Computed values

- Ru(101̄1) surface bearing a layer of atomic N, nitrogen coverage 10.6 nm⁻²: r2SCAN+rVV10 on rescaled rev-vdW-DF2 geometries (remark: the same calculation in rev-vdW-DF2 missed its lab check on pure metals; metastable, as a structure with two adatoms bonded lies lower) mean adsorption energy per N atom (N taken from gaseous NH3 minus 3/2 H2, negative if exothermic) 0.46 eV
- Cu(111) surface bearing a layer of atomic N, nitrogen coverage 5.9 nm⁻²: rev-vdW-DF2 (remark: this method missed its lab check on pure metals; metastable, as a structure with two adatoms bonded lies lower) mean adsorption energy per N atom (N taken from gaseous NH3 minus 3/2 H2, negative if exothermic) 2.08 eV